First-principles data

Q: What does r2SCAN+rVV10 give for antipolar Pbca-Hf0.5Zr0.5O2 with 6.25% of the host cations replaced by strontium and 3.12% of the oxygen sites left vacant to compensate (Hf15Zr15Sr2O62 SQS supercell, one configuration, matched to the polar phase's (111) plane at +2% biaxial strain, own lowest-energy orientation) (remark: not checked against measurements)?
A: The energy relative to the polar Pca21 film is -15.7 meV per formula unit.

Task: estimate the r2SCAN result for polar orthorhombic (Pca21) Hf0.5Zr0.5O2 with Ba on 6.25% of the cation sites and compensating vacancies on 3.12% of the O sites (clamped to the polar phase's (001) plane at -2% biaxial strain, in its own lowest orientation, one quasi-random Hf15Zr15Ba2O62 cell) (remark: not checked against measurements).
Answer: energy relative to the polar Pca21 film -21.4 meV per formula unit

Task: estimate the HSE06 on r2SCAN+rVV10 geometries result for Hf0.5Zr0.5O2:Ce (6.25 cat%) in the monoclinic P21/c phase (Hf15Zr15Ce2O64 SQS supercell, one configuration, matched to the polar phase's (001) plane at +3% biaxial strain, own lowest-energy orientation) (remark: not checked against measurements).
Answer: energy relative to the polar Pca21 film -115.0 meV per formula unit

Task: estimate the r2SCAN+rVV10 result for HfO2:Ti (Pca2₁, Ti on 6.25% of cation sites) (Hf30Ti2O64 SQS supercell, one configuration, matched to the polar phase's (001) plane at 0% biaxial strain, own lowest-energy orientation) (remark: not checked against measurements).
Answer: energy relative to the polar Pca21 film 0.0 meV per formula unit

Task: estimate the PBEsol result for P42/nmc tetragonal Hf0.5Zr0.5O2, Lu on 6.25% of cation sites, compensating O vacancies on 1.56% of O sites (Hf15Zr15Lu2O63 SQS supercell, one configuration, matched to the polar phase's (111) plane at -2% biaxial strain, own lowest-energy orientation) (remark: the same calculation in r2SCAN+rVV10 missed its lab check; the tetragonal cell is distorted, and is tetragonal only on average).
Answer: energy relative to the polar Pca21 film 2.0 meV per formula unit

Q: What does PBEsol give for La-doped polar orthorhombic ZrO2 (Pca2₁) with La on 6.25% of cation sites and charge-compensating vacancies on 1.56% of O sites (Zr30La2O63 SQS supercell, one configuration, matched to the polar phase's (001) plane at -2% biaxial strain, own lowest-energy orientation) (remark: not checked against measurements)?
A: The energy relative to the polar Pca21 film is -22.0 meV per formula unit.

Q: What does HSE06 on r2SCAN+rVV10 geometries give for Mg-doped polar orthorhombic ZrO2 (Pca2₁) with Mg on 6.25% of cation sites and charge-compensating vacancies on 3.12% of O sites (Zr30Mg2O62 SQS supercell, one configuration, matched to the polar phase's (001) plane at 0% biaxial strain, own lowest-energy orientation) (remark: not checked against measurements; the polar phase is strongly distorted; the best-oriented polar phase is strongly distorted)?
A: The energy relative to the polar Pca21 film is -2.7 meV per formula unit.

Task: estimate the LDA result for ZrO2:Sn (Pca2₁, Sn on 6.25% of cation sites) (Zr30Sn2O64 SQS supercell, one configuration, matched to the polar phase's (111) plane at 0% biaxial strain, own lowest-energy orientation) (remark: not checked against measurements).
Answer: energy relative to the polar Pca21 film 0.0 meV per formula unit

Q: What does r2SCAN+rVV10 give for polar orthorhombic (Pca21) HfO2 with Ti on 12.5% of the cation sites (clamped to the polar phase's (111) plane at -2% biaxial strain, in its own lowest orientation, one quasi-random Hf28Ti4O64 cell) (remark: not checked against measurements)?
A: The energy relative to the polar Pca21 film is 0.0 meV per formula unit.

Q: What does PBEsol give for P21/c ZrO2 with 12.5% of the cations replaced by Y, charge-balanced by O vacancies at 3.12% site concentration (Zr28Y4O62 SQS supercell, one configuration, matched to the polar phase's (001) plane at -2% biaxial strain, own lowest-energy orientation) (remark: not checked against measurements; a more distorted form of the stress-free polar phase is lower)?
A: The energy relative to the polar Pca21 film is -29.6 meV per formula unit.

Task: estimate the r2SCAN result for monoclinic P21/c HfO2 co-doped with Al (6.25%) and Ta (6.25%) on the cation sublattice (Hf28Al2Ta2O64 SQS supercell, one configuration, matched to the polar phase's (001) plane at 0% biaxial strain, own lowest-energy orientation) (remark: not checked against measurements).
Answer: energy relative to the polar Pca21 film -39.6 meV per formula unit

Q: What does r2SCAN+rVV10 give for antipolar orthorhombic (Pbca) ZrO2 with Ga on 12.5% of the cation sites and compensating vacancies on 3.12% of the O sites (clamped to the polar phase's (111) plane at +2% biaxial strain, in its own lowest orientation, one quasi-random Zr28Ga4O62 cell) (remark: not checked against measurements; the polar phase is strongly distorted)?
A: The energy relative to the polar Pca21 film is 50.0 meV per formula unit.